Q: What does r²SCAN give for CaMgOS in Pca2$_1$, orthorhombic?
A: The main component V$_{zz}$ of the EFG tensor at S is -1.24 ×10²¹ V/m², the S-site field-gradient asymmetry parameter is 0.46, the magnitude of the S quadrupole coupling constant is 2.09 MHz and the highest zero-field quadrupole resonance frequency of the S nuclei is 1.08 MHz.

Task: estimate the r2SCAN+rVV10 result for Tl4NpSe4 in C2/m.
Answer: average QTAIM charge of Tl 0.49 e, average QTAIM charge of Np 1.89 e and average QTAIM charge of Se -0.96 e

Task: estimate the r²SCAN result for Li8TiO6 in P63cm.
Answer: effective mass of holes in the a–b plane 6.2 mₑ and hole effective mass along the c axis 20 mₑ

Q: What does r²SCAN give for Y$_4$NiSb in P2$_1$/m, monoclinic?
A: The ω$_p$ is 1.83 eV, the Fermi-surface rms average of v$_F$ is 2.48 ×10⁵ m/s, the λ × ρ$_0$ is 38.9 ×10⁻¹⁶ Ω m², the ω$_p$,min is 1.67 eV, the Drude plasma energy (maximum over directions) is 2.06 eV and the ρλ along the most favorable axis is 32.9 ×10⁻¹⁶ Ω m².

Q: What does r²SCAN give for Ca$_2$Ag$_4$In$_3$ in P$\bar{3}$m1, trigonal?
A: The DOS at E$_F$ is 0.36 per eV per atom.

Task: estimate the r²SCAN result for Rb$_3$Mg$_2$PaSe$_6$ in C2/m, monoclinic.
Answer: bandgap (r2SCAN, SOC not included) 1.87 eV

Task: estimate the HSE06 result for Cm$_5$Ru$_2$O$_{12}$ in C2/m, monoclinic.
Answer: computed direct gap E$_g$^dir 1.71 eV

Q: What does r²SCAN give for CaSnO$_2$S in P4mm, tetragonal?
A: The main component V$_{zz}$ of the EFG tensor at Ca is 0.63 ×10²¹ V/m², the Ca-site field-gradient asymmetry parameter is 0.00, the magnitude of the Ca quadrupole coupling constant is 0.621 MHz, the highest zero-field quadrupole resonance frequency of the Ca nuclei is 0.133 MHz, the main component V$_{zz}$ of the EFG tensor at Sn is -0.37 ×10²¹ V/m² and the Sn-site field-gradient asymmetry parameter is 0.00.